Calculated properties

PBEsol gives MnNi3Ga2 (space group P-3m1) a lowest optical phonon frequency at Γ (imaginary shown as negative) of 97.45 cm-1.
PBEsol gives Cd1 Hg1 Se4 Zn2 (space group Cm) (+2% uniaxial strain along [100], other dimensions held) a lowest optical phonon frequency at Γ (imaginary shown as negative) of 26.26 cm-1.
PBEsol predicts that Cd3 S1 Te3 Zn1 (space group R3m) has a lowest optical phonon frequency at Γ (imaginary shown as negative) of 24.41 cm-1, an average κ_L at 300 K of 4.280 W/m-K, a phonon thermal conductivity perpendicular to the c-axis at 300 K of 4.546 W/m-K and a mean phonon thermal conductivity κ_ph at 300 K, excluding phonon-isotope scattering of 4.356 W/m-K.
vdW-DF3-opt1 predicts that ordered Ta2W0.5Mo0.5 (space group P4/mmm) has a lowest optical phonon frequency at Γ (imaginary shown as negative) of 47.04 cm-1.
GFN1-xTB (tight binding) gives ordered AlP0.25As0.75 (space group I-42m) a lowest optical phonon frequency at Γ (imaginary shown as negative) of 67.58 cm-1.
PET-MAD-S 1.6 (machine-learned potential) predicts that MgZn4Se3Te2 (space group Cm) has a lowest optical phonon frequency at Γ (imaginary shown as negative) of 51.88 cm-1.
PBEsol+D3 gives Cl1 P1 Se1 (space group P3m1) (on the lattice of AsSeCl) a lowest optical phonon frequency at Γ (imaginary shown as negative) of 100.8 cm-1.
PET-MAD-S 1.6 (machine-learned potential) predicts that F1 La1 Te1 (space group P4/nmm) has a lowest optical phonon frequency at Γ (imaginary shown as negative) of 62.40 cm-1, an average κ_L at 300 K of 1.893 W/m-K, a phonon thermal conductivity perpendicular to the c-axis at 300 K of 2.193 W/m-K, a c-axis κ_lat at 300 K of 1.292 W/m-K and a mean phonon thermal conductivity κ_ph at 300 K, excluding phonon-isotope scattering of 1.905 W/m-K.
HSE06 predicts that As3 Au4 P1 Sr4 (space group Imm2) (-0.5% biaxial strain in the (001) plane) has a lowest optical phonon frequency at Γ (imaginary shown as negative) of 25.30 cm-1.
PBEsol predicts that Li3 P1 S4 (space group I-43m) has a lowest optical phonon frequency at Γ (imaginary shown as negative) of 48.52 cm-1, an average high-frequency dielectric constant of 5.510, a long-wavelength index of refraction (isotropic average) of 2.347 and an extraordinary minus ordinary refractive index of 0.000.
r2SCAN predicts that Co4 Ni1 Sc5 (space group P4/mmm) (+2.4% uniaxial strain along [100]) has a lowest optical phonon frequency at Γ (imaginary shown as negative) of 63.65 cm-1.
LDA+U gives Mg6 O8 Ti1 (space group Fm-3m) a lowest optical phonon frequency at Γ (imaginary shown as negative) of 195.7 cm-1, an average high-frequency dielectric constant of 3.468, a long-wavelength index of refraction (isotropic average) of 1.862 and an extraordinary minus ordinary refractive index of 0.000.